* α-cristobalite SiO2(101) with 4.9 single silanols per nm², etch step (*O)3Si(OH) + HF(g) + HF(g) → (*O)3SiF + HF(g) + H2O(g) (HF replacing OH, with a second HF as the proton's relay), 1.63 nm² cell: ωB97M-V//r2SCAN+rVV10 (remark: not checked against measurements) co-adsorption energy of both molecules before reaction (negative if bound) -1.00 eV, reaction energy (from the separated reactants to the separated products) -0.31 eV, reaction energy (from the separated reactants to the adsorbed products, before desorption) -1.55 eV, desorption energy of both gaseous products 1.23 eV
* TiSi2 (space group Fddd), Mn on the Ti site (Mn_Ti), a shortest, b intermediate, c longest: r²SCAN (remark: it's magnetic in only some functionals) relaxation volume (192-site supercell) -5.7 Å³, distance from the defect atom to the nearest Si atom 2.50 Å, Bader charge of the Mn defect atom 0.37 e, local magnetic moment of the Mn defect atom along the cell's 2.37 μB
* low-density a-InGaZnO4 (ρ = 4.75 g/cm³), Ga atom (bonded to 4 O; 3.34 Å from the defect) at interstitial H (charge +1; as a hydroxyl; nearest metals Ga at 2.4 Å, Zn at 2.5 Å, Zn at 2.7 Å, Zn at 2.7 Å and Zn at 3.2 Å): HSE06 on r2SCAN geometries (remark: such values missed their lab check; a learned potential made the glass) quadrupole coupling C_Q of ⁷¹Ga 14.8 MHz
* acetic acid adsorbed on Si(111), with one H on each top Si atom, coverage 0.87 per nm², reacted: C2H5O2 (with H from the surface, on Si): ωB97M-V//r2SCAN+rVV10 (remark: not checked against measurements; other products may be lower) reactive adsorption energy from the gas (negative if exothermic) -1.10 eV
* monoclinic HfO2 (space group P21/c), pair made of Zr on the Hf site and a N interstitial (Zr_Hf–N_i), defect charge +2, C1 point symmetry: HSE06 at r2SCAN's lattice mean distance from N to 2 O neighbours (for the defect's N) 1.349 Å
* amorphous Al2O3 with 7.2 OH per nm², reaction Ru(tmm)(CO)3 → Ru(tmm)(CO)2* + CO (Ru(tmm)(CO)3 = tricarbonyl(trimethylenemethane)ruthenium) at a full inhibitor layer of (dimethylamino)trimethylsilane (bound by SiMe3(NMe2) + H* → SiC3H9* + C2H7N; 2.7 per nm²), 1.11 nm² cell: optB88-vdW//r2SCAN+rVV10 (remark: not checked against measurements; a higher saddle may lie on the way; from a constrained structure, not a true saddle; one patch of a glass that a learned potential made; the slab has a lower form) transition-state energy (relative to the separated reactants) 2.42 eV, activation barrier (from the adsorbed state) 3.28 eV, shift of the transition-state energy by the inhibitor (inhibited less uninhibited surface, each at its best site) 1.85 eV
* Be–Ni pair (neutral atoms, isolated), lowest state found, E(AB) − E(A) − E(B): scalar-relativistic PBE0 (remark: not checked against measurements) interaction energy (0.1 Å apart) 8024.9 eV, interaction energy (0.125 Å apart) 5602.9 eV, interaction energy (0.15 Å apart) 4091.3 eV, interaction energy (0.2 Å apart) 2349.3 eV, interaction energy (0.25 Å apart) 1440.3 eV, interaction energy (0.3 Å apart) 932.9 eV
* the reaction SiH3I* → SiH2I* + H* on Si-terminated ZrSi2(021) (axes c < a < b): harmonic transition-state theory on r2SCAN+rVV10//rev-vdW-DF2 (remark: the same calculation in rev-vdW-DF2 missed its lab check on barriers) log10 of the forward rate constant in s⁻¹ (200 °C) 10.9, log10 of the forward rate constant in s⁻¹ (300 °C) 11.3, log10 of the forward rate constant in s⁻¹ (400 °C) 11.5, log10 of the backward rate constant in s⁻¹ (300 °C, per site at unit coverages) -1.1, log10 of the reaction probability per collision from the gas (300 °C) -0.6
* gas-phase fragmentation pathway [CoH]⁺ → [H]⁺ + Co: ωB97M-V//ωB97X-D3(BJ) (remark: not checked against measurements; the double hybrid and the other functionals disagree) dissociation energy at 0 K 8.21 eV
* amorphous mixed oxide of indium, gallium and zinc in the atomic proportions 1:2:1, O atom (bonded to 3 Ga; 2.93 Å from the defect) at an O vacancy (charge 0; the missing O was bonded to 1 In and 2 Ga; nearest metals Ga at 1.4 Å, In at 1.7 Å, Ga at 2.9 Å, Zn at 3.3 Å and Ga at 3.4 Å): LAK on r2SCAN geometries (remark: such values missed their lab check; a learned potential made the glass) quadrupole coupling C_Q of ¹⁷O 3.40 MHz
* β-Si3N4(0001) (6.0 NH2/nm², 6.0 NH/nm²), C atom (in C10H14IrO4; bonded to O and 2 C; one of 4 alike) of the adsorbed product of the step N-H* + Ir(acac)3 → N-Ir(acac)2* + Hacac, adsorbed at a surface density of 0.67 × 10¹⁴ per cm²: r2SCAN ΔSCF on r2SCAN+rVV10 geometries (remark: not checked against measurements; the product may have lower forms; less sure, as electrons probably drifted into a level that the hole pulls down) core-level C 1s binding-energy shift (relative to C bonded to O and 2 C in gaseous Ir(acac)3) -0.90 eV, final-state (screening) part of the C 1s shift (relative to C bonded to O and 2 C in gaseous Ir(acac)3) -0.97 eV
* gas-phase reaction GaMe2(NHiPr) → GaMe2(NH2) + propene: ωB97M(2)//PBE0-D3(BJ) (remark: not checked against measurements) activation enthalpy at 298 K (one step) 299.8 kJ/mol
* Σ9 (7 7 10)/(-1 -1 14)[1-10] asymmetric tilt grain boundary in bcc W: r²SCAN (remark: not checked against measurements) work of separation to the crystal's plain, relaxed faces 5.24 J/m², work of cleaving the perfect crystal on the boundary's planes 8.14 J/m²
* heavily nitrogen-doped 3C-SiC (F-43m) with 1.56% silicon-site substitution (7.6×10²⁰ cm⁻³), periodic array of neutral dopants, at the undoped r2SCAN lattice, a competing form, site symmetry -43m: r²SCAN (remark: not checked against measurements) energy relative to the preferred form with site symmetry 3m 0.41 eV, mean nearest-neighbor distance of N 1.748 Å, displacement of N from the lattice site 0.00 Å
* Y-alloyed AlN in the layered hexagonal phase (layers held flat, 25% Y on cation sites, ordered in full columns along c), σ = 0, Al36Y12N48 supercell: GGA-PBEsol (remark: not checked against measurements) energy relative to the wurtzite phase 256.2 meV per formula unit
* bare Pt(111) versus amorphous SiO2 with 4.1 OH per nm², initial uptake of trichloro(cyclopentadienyl)hafnium with no inhibitor, precursor at 10 Pa: transition-state theory on optB88-vdW//r2SCAN+rVV10 (no better than guessing on published processes) (remark: r2SCAN+rVV10 missed its lab check on sticking probabilities; first steps on ideal surfaces, not a film's selectivity; one patch of a glass that a learned potential made; the slab has a lower form; this approach missed its lab check on selectivity; uptake on Pt(111) may be too high; uptake on SiO2 may be too low) log10 of the uptake rate on Pt(111) over that on SiO2 (150 °C) 0.2, log10 of the uptake rate on Pt(111) over that on SiO2 (250 °C) 1.0, log10 of the uptake rate on Pt(111) over that on SiO2 (350 °C) 1.5
* amorphous mixed oxide of indium, gallium and zinc in the atomic proportions 10:1:1, In atom (bonded to 5 O; 2.67 Å from the defect) at interstitial H (charge +1; as a hydroxyl; nearest metals Zn at 2.2 Å, In at 2.6 Å, In at 2.7 Å, In at 2.8 Å and In at 2.9 Å): HSE06 on r2SCAN geometries (remark: such values missed their lab check, which had only other elements; a learned potential made the glass) quadrupole coupling C_Q of ¹¹⁵In -146 MHz
* h-BN (space group P63/mmc), Ba on the B site (Ba_B): r2SCAN+rVV10 (remark: the spin is unsure; this charge state isn't settled) local moment on the Ba atom (charge +1, in its PAW sphere) 0.00 μB
* zinc-blende Si0.5Ge0.5, interstitial Au (Au_i) diffusion, an ordered alloy, path: the lowest for long-range travel, charge -1: GGA-PBEsol (remark: not checked against measurements) migration barrier 0.65 eV
* lone In atom on free-standing graphene with a divacancy edge-decorated by one H per rim atom (4 rim atoms), where the adatom comes to rest: r2SCAN+rVV10 (remark: the spin state depends on the k-mesh) Hirshfeld moment of In 0.14 μB, net spin moment 1 μB
* gas-phase reaction Mo(CO)5(NMe3) → Mo(CO)5 + NMe3: a collision-limit estimate on ωB97M-V//PBE0-D3(BJ) (remark: not checked against measurements) log10 of an upper bound on the high-pressure rate constant in s⁻¹ (200 °C) 4.2, log10 of an upper bound on the high-pressure rate constant in s⁻¹ (300 °C) 6.6, log10 of an upper bound on the high-pressure rate constant in s⁻¹ (400 °C) 8.3
* aqueous oxidation of the Si-Si bond of SiH-Si under the dimer of a nine-atom cage cut from Si(100) and capped with H (a cluster model of silicon) by HO2⁻, 1 M etchant, +3 explicit H2O, multi-step oxidation: B3LYP-D4/C-PCM (remark: this method missed its lab check) Gibbs energy rise at 25 °C (between the two points that set ωB97M-V's barrier) 50.5 kJ/mol
* reaction Rh(CH3NC(CH2)NCH3)(CO)2* → Rh(CO)2* + CH3NC(CH2)NCH3* on Si-terminated MnP-type RhSi(011) (axes b < a < c): optB88-vdW//rev-vdW-DF2 (remark: this method puts whole depositions too far uphill) reaction energy (each species adsorbed separately) -0.18 eV
* a parallel bilayer of SnS2 on GaSe in AbbA BcA stacking, sites lettered from the bottom, anions in capitals, strained to a common lattice: optB86b-vdW (remark: not checked against measurements) electrostatic potential step (vacuum above minus below) -154.8 mV, interlayer shear mode of rigid layers 17.0 cm-1, interlayer breathing mode of rigid layers 29.4 cm-1
* a shorted capacitor of tetragonal (P4mm) KNbO3 (001) between IrO2-ended SrIrO3(001) electrodes, 17 cation planes thick, ending in KO, cubic perovskite SrIrO3 strained to fit the film, abrupt single-domain model: HSE06 band edges on the r2SCAN+rVV10 line-up (remark: this method missed its lab check; sensitive to spin) electron barrier (interface that the polarization points away from) 1.53 eV, electron barrier (interface that the polarization points toward) 0.64 eV, hole barrier (interface that the polarization points away from) 1.37 eV, hole barrier (interface that the polarization points toward) 2.26 eV
* the gas-phase dissociation MoMeCl3 → MoMeCl2 + Cl: B2GP-PLYP-D3(BJ)//ωB97X-D3(BJ) (remark: not checked against measurements) bond dissociation energy at 0 K 3.84 eV
* BuPO3H2 adsorbed on hydroxylated monoclinic ZrO2(-111), with 4.5 bridging OH per nm², coverage 0.75 per nm², intact: ωB97M-V//r2SCAN+rVV10 (remark: not checked against measurements; at best metastable, as a reacted form is lower in r2SCAN+rVV10) adsorption energy (negative if bound) -2.23 eV
* amorphous In-Ga-Zn oxide (In:Ga:Zn = 1:1:2), In atom (neighbours O at 2.08, 2.09, 2.11, 2.24 and 2.28 Å; nearest metal Zn at 3.07 Å; 4.08 Å from the defect) at interstitial H (charge 0; as H on metal; nearest metals Zn at 1.6 Å, Zn at 2.1 Å, Zn at 2.8 Å, Zn at 3.2 Å and In at 3.3 Å): LAK on r2SCAN geometries (remark: a learned potential made the glass; the structure isn't a minimum in HSE06; the isotropic part lacks core polarization; this form is never the stable one in HSE06) isotropic ¹¹⁵In hyperfine coupling -25.2 MHz, principal ¹¹⁵In hyperfine value (smallest in size) -23.2 MHz, principal ¹¹⁵In hyperfine value (middle in size) -25.9 MHz, principal ¹¹⁵In hyperfine value (largest in size) -26.6 MHz
* Ru(0001), with a full layer of H in fcc hollows, band of the in-plane vibration of H bonded to three Ru (the lower in wavenumber of 2 such; 26 modes per cell), 1.0 nm² cell: rev-vdW-DF2 (remark: such values missed their lab check in r2SCAN+rVV10) harmonic wavenumber (intensity-weighted mean) 852 cm-1
* the reaction IrH(PF3)4(g) + 2 SiH3Cl(g) → IrSi(s) + 4 PF3(g) + SiCl2(g) + 7/2 H2(g): r2SCAN+rVV10//rev-vdW-DF2 (remark: this method missed its lab check, putting depositions too far uphill) electronic reaction energy 3.09 eV, reaction free energy with each gas at 1 bar (200 °C) -1.03 eV, reaction free energy with each gas at 1 bar (300 °C) -1.80 eV, reaction free energy with each gas at 1 bar (400 °C) -2.56 eV
* cerium-doped o-Hf0.5Zr0.5O2 (Pbcn), dopant content 6.25% of cation sites, in-plane cell vectors of the polar phase's (111) plane scaled by +3% biaxial strain, own orientation of lowest energy, one special quasi-random Hf15Zr15Ce2O64 cell: r²SCAN (remark: not checked against measurements) shortest edge of the pseudocubic cell 5.087 Å, middle edge of the pseudocubic cell 5.256 Å, longest edge of the pseudocubic cell 5.603 Å
* amorphous mixed oxide of indium, gallium and zinc in the atomic proportions 3:1:2, O atom (bonded to 3 In and 1 Ga; 2.59 Å from the defect) at an O vacancy holding one H (charge -1; as H on metal; the missing O was bonded to 4 In; nearest metals In at 1.9 Å, In at 2.0 Å, In at 2.3 Å, In at 2.3 Å and Ga at 3.5 Å): HSE06 on r2SCAN geometries (remark: such values missed their lab check; a learned potential made the glass; metals trap two of the electrons, and in HSE06 such forms are almost never as stable as charge +1) quadrupole coupling C_Q of ¹⁷O -2.55 MHz